Calculated properties

We ran r2SCAN with HSE06 band edges on a largely disordered AlPb/HfSiO4 stack (remark: a learned potential made the glass; doubtful) and found that its hole barrier height is 4.875 eV.
We ran r²SCAN on a Sn3Y/ZrO2 stack (remark: a learned potential made the glass) and found that its metal work function after separation from the dielectric is 3.298 eV and its rigid work of separation is 1.449 J m⁻².
We ran r2SCAN+rVV10 on a λ-LaBO3(101)/cubic CaTe(100) stack and found that its W_sep is 0.55 J m⁻², its closest atomic contact across the interface is 2.25 Å and its dipole-induced potential shift at the interface is -1.02 eV.
We ran r2SCAN+rVV10 on an orthorhombic Sr2Ta2O7(010)/orthorhombic OsP2(101) stack and found that its W_sep is 0.71 J m⁻², its closest atomic contact across the interface is 1.78 Å and its dipole-induced potential shift at the interface is -1.60 eV.